At the MACE-MPA-0 (machine-learned potential) level, AgZn5 (space group Cmmm, no. 65) shows a V/N of 15.2 Å3/atom.